{"compound": "tetragonal AlCo2Fe", "space_group": "P4/mmm", "method": "LDA", "volume [Å³/atom]": 10.8}
{"compound": "2H-SeZn(10-10) surface", "system": "10.4 Å film", "method": "PBEsol", "mean distance to the nearest neighbour [Å]": 2.390, "distance between the film's outermost nuclei [Å]": 8.467, "shortest distance between two atoms [Å]": 2.324}
{"compound": "anatase TiO2", "space_group": "I41/amd", "system": "under +0.75% of biaxial strain in the (001) plane", "experiment": "unstrained TiO2 (anatase, I41/amd): band gap = 3.2 eV (bulk value)", "method": "revPBE", "calculated widest gap near the Fermi level [eV]": 2.017, "calculated gap between filled and empty levels [eV]": 2.017}
{"compound": "FeB-type SiTi(100) surface", "system": "12.9 Å film", "method": "PBEsol", "density of states within about 0.2 eV of the Fermi level [states/eV per atom]": 0.537}
{"compound": "tetragonal BaO4RuSr(100) surface", "space_group": "I4mm", "system": "5.8 Å film", "method": "PBEsol", "surface energy [J/m2]": 1.15}
{"compound": "monoclinic ordered Ta0.5Nb0.5P", "space_group": "Pc", "method": "WC", "remark": "doubtful: it includes the strain energy of another functional's geometry", "formation energy [eV/atom]": -1.06}
{"compound": "trigonal ordered ZnS0.5Te0.5(11-20) surface", "space_group": "P3m1", "system": "6.1 Å film", "experiment": "bulk ZnS0.5Te0.5 (alloy): band gap = 2.36 eV", "method": "HSE06@PBE", "calculated band gap [eV]": 2.96}
{"compound": "rhombohedral AlCuO6Ti2", "space_group": "R3", "system": "neutral Li in an interstitial position, 40-atom cell", "method": "r2SCAN", "calculated widest gap near the Fermi level [eV]": 0.746, "calculated gap between filled and empty levels [eV]": 0.206}
{"compound": "GaAlN2", "space_group": "R-3m", "method": "PBEsol", "lattice constant a [Å]": 2.924, "lattice constant c [Å]": 28.68, "density [g/cm³]": 5.852, "mean distance to the nearest neighbour [Å]": 2.058, "shortest distance between two atoms [Å]": 2.038}
{"compound": "Cd2SeTe", "space_group": "R3m", "method": "MACE-MPA-0 (machine-learned potential)", "volume [Å³/atom]": 33.4}
{"compound": "orthorhombic B2FeNi(100) surface", "space_group": "Pmn21", "system": "7.7 Å film", "method": "PBE", "remark": "doubtful", "surface energy [J/m2]": 2.98}
{"compound": "orthorhombic GaIn2N3(100) surface", "space_group": "Cmc21", "system": "5.2 Å film", "method": "PBEsol", "calculated band gap [eV]": 0.21}